Computed values

When NaCd2InTe4 [I-42m] is calculated with r2SCAN+rVV10, the total magnetic moment per atom is 0.00 Bohr magnetons per atom.
When Y3Ni3Ga8 [Immm] is calculated with r²SCAN, the total magnetic moment per atom is 0.00 Bohr magnetons per atom.
When Ca(OH)2 [P2_1/c] is calculated with r2SCAN+rVV10, the total magnetic moment per atom is 0.00 Bohr magnetons per atom.
When Y2CuO4 [Cmce] is calculated with r2SCAN+U, the total magnetic moment per atom is 0.00 Bohr magnetons per atom.
We ran revTPSS on La2PtZn [P2_1/m] and found that its total magnetic moment per atom is 0.00 Bohr magnetons per atom.
We ran r2SCAN+rVV10 on Zn5Se4S [I-4] and found that its total magnetic moment per atom is 0.00 Bohr magnetons per atom.
We ran r²SCAN on Li4InF7 [P-1] and found that its total magnetic moment per atom is 0.00 Bohr magnetons per atom.
We ran HSE on Ca2BiMnO6 [Cmc2_1] (remark: the magnetic order is undecided) and found that its total magnetic moment per atom is 0.20 Bohr magnetons per atom.
We ran r²SCAN on Pb2HfTiO6 [I4mm] and found that its total magnetic moment per atom is 0.00 Bohr magnetons per atom.
When Cu3SiO4 [P4/n] is calculated with r2SCAN+U+rVV10, the total magnetic moment per atom is 0.00 Bohr magnetons per atom.
When Zr2Rh5Ga [Pbam] is calculated with r²SCAN, the total magnetic moment per atom is 0.00 Bohr magnetons per atom.
We ran rev-vdW-DF2 on monoclinic GeAs [C2/m] and found that its total magnetic moment per atom is 0.00 Bohr magnetons per atom.